First-principles data

Within r²SCAN+rVV10, GeSiTe3 (P-31m) (at 300 K) is found to have a median v<sub>g</sub> (heat carriers, lowest-κ direction) of 1.2 km/s and a median lifetime of heat-carrying phonons along the direction of lowest thermal conductivity of 36 ps.
Within DFT (r2SCAN), CuBS<sub>2</sub> (P2<sub>1</sub>) is found to have an E<sub>form</sub> of -0.38 eV atom⁻¹.